Calculated properties

According to DFT-PBEsol, HfTiIr2 (space group P4/mmm) (1 + 1 superlattice) has a DOS near EF (about ±0.4 eV) of 0.872 states/eV per atom.
At the r²SCAN+D4 level, Cu₃AsSe₄ (space group No. 215) shows a DOS near EF (about ±0.4 eV) of 0.435 states/eV per atom.
At the DFT (LDA) level, WPtAl (space group No. 129) shows a DOS near EF (about ±0.4 eV) of 0.460 states/eV per atom.
According to DFT-PBEsol, LuNbCo₄ (space group No. 216) has a DOS near EF (about ±0.4 eV) of 1.263 states/eV per atom.